DFT results

1. α-cristobalite SiO2(101) with 4.9 single silanols per nm², band of the bend of OH bonded to Si (mixed with the Si-O stretch of OH bonded to Si; motion of the slab's own bonds; one mode per cell) at the reacting site before the step O-H* + Hf(NEt2)4 → O-Hf(NEt2)3* + HNEt2, 1.6 nm² cell: PBEsol (remark: not checked against measurements) infrared intensity (per cell, field normal to the surface) 11 km/mol